DFT results

rhombohedral Al3NiTi2 [R-3m]; r²SCAN; elastic tensor component C33 288.4 GPa; elastic tensor component C44 100.8 GPa; ν_VRH 0.200; polycrystalline P-wave velocity 7.931 km/s; S-wave velocity of the polycrystalline material 4.855 km/s; θ_D from elastic constants 651.4 K
MgHf2B6 [P6/mmm]; r²SCAN; elastic tensor component C33 444.2 GPa; elastic tensor component C44 197.5 GPa; ν_VRH 0.137; polycrystalline P-wave velocity 7.787 km/s; S-wave velocity of the polycrystalline material 5.050 km/s; θ_D from elastic constants 771.8 K
hexagonal Mo2ScB6 [P6/mmm]; PBEsol; elastic tensor component C33 408.1 GPa; elastic tensor component C44 210.3 GPa; ν_VRH 0.207; polycrystalline P-wave velocity 9.371 km/s; S-wave velocity of the polycrystalline material 5.697 km/s; θ_D from elastic constants 906.6 K
tetragonal PbNi5Ge [P4/mmm]; r²SCAN; elastic tensor component C33 234.5 GPa; elastic tensor component C44 72.47 GPa; ν_VRH 0.332; polycrystalline P-wave velocity 4.928 km/s; S-wave velocity of the polycrystalline material 2.469 km/s; θ_D from elastic constants 348.7 K
rhombohedral SbTlF6 [R-3]; AM05; elastic tensor component C33 13.25 GPa; elastic tensor component C44 7.45 GPa; ν_VRH 0.295; polycrystalline P-wave velocity 1.751 km/s; S-wave velocity of the polycrystalline material 0.944 km/s; θ_D from elastic constants 114.3 K
trigonal Al3Sc9SO2 [P-3m1]; PBEsol; elastic tensor component C33 170.2 GPa; elastic tensor component C44 70.16 GPa; ν_VRH 0.243; polycrystalline P-wave velocity 7.311 km/s; S-wave velocity of the polycrystalline material 4.258 km/s; θ_D from elastic constants 538.9 K
rhombohedral Ca2BO3F [R-3c]; PBEsol; elastic tensor component C33 77.06 GPa; elastic tensor component C44 2.40 GPa; ν_VRH 0.429
tetragonal La3Si2C2 [I4/mmm]; r²SCAN; elastic tensor component C33 139.6 GPa; elastic tensor component C44 19.08 GPa; ν_VRH 0.318; polycrystalline P-wave velocity 4.674 km/s; S-wave velocity of the polycrystalline material 2.415 km/s; θ_D from elastic constants 288.7 K
rhombohedral ZnFr4P2 [R-3m], same cell size and shape as Fr4CdP2; r²SCAN; elastic tensor component C33 21.82 GPa; elastic tensor component C44 4.50 GPa; ν_VRH 0.282; polycrystalline P-wave velocity 1.900 km/s; S-wave velocity of the polycrystalline material 1.048 km/s; θ_D from elastic constants 95.75 K
trigonal In2PdNi2 [P3m1], same cell size and shape as Ni2CuIn2; r²SCAN; elastic tensor component C33 305.8 GPa; elastic tensor component C44 35.81 GPa; ν_VRH 0.365; polycrystalline P-wave velocity 4.677 km/s; S-wave velocity of the polycrystalline material 2.156 km/s; θ_D from elastic constants 288.1 K
tetragonal AgCs2GeBr5Cl [I4mm]; r²SCAN; elastic tensor component C33 45.57 GPa; elastic tensor component C44 13.44 GPa; ν_VRH 0.299; polycrystalline P-wave velocity 3.176 km/s; S-wave velocity of the polycrystalline material 1.702 km/s; θ_D from elastic constants 179.0 K
rhombohedral Sn2Cd2MgTe5 [R-3m]; r²SCAN; elastic tensor component C33 76.19 GPa; elastic tensor component C44 24.54 GPa; ν_VRH 0.293; polycrystalline P-wave velocity 3.550 km/s; S-wave velocity of the polycrystalline material 1.919 km/s; θ_D from elastic constants 206.6 K